Calculated properties

Crystal, Space group, Theory, Remark, ΔH_mix relative to CuHg₂GaS₄ (I-42m) and CuHg₂GaTe₄ (I-42m) [meV per atom]
monoclinic CuHg₂GaTe₃S, "Cm, no. 8", DFT (PBEsol), -, 17.62
monoclinic CuHg₂GaTe₂S₂, "C2, no. 5", HSE06 hybrid DFT, doubtful: it includes the strain energy of another functional's geometry, 23.40
CuHg2GaTeS3, Cm, PBEsol+D3(BJ), doubtful: it includes the strain energy of another functional's geometry, 19.64